First-principles data

According to transition-state theory on HSE06-D3(BJ)//r2SCAN+rVV10, the etch step (*O)3Si(OH) + HF(g) → (*O)3SiF + H2O(g) (HF replacing OH) on amorphous SiO2 with 1.4 free OH per nm² (at the Si that starts bonded to O at 1.62, O at 1.64, O at 1.64 and O at 1.66 Å, whose 1.62 Å bond breaks, 1.45 nm² cell) (remark: r2SCAN+rVV10 missed its lab check on barriers; one patch of a glass that a learned potential made; one site of one small amorphous model; other bonds change too; the surface is metastable, as it has a lower form) has a log10 of the rate constant in s⁻¹ for passage from the adsorbed state through the TS at 25 °C of -8.7, a log10 of the rate constant in s⁻¹ for passage from the adsorbed state through the TS at 250 °C of 0.2 and a log10 of the rate constant in s⁻¹ for passage from the adsorbed state through the TS at 600 °C of 4.8.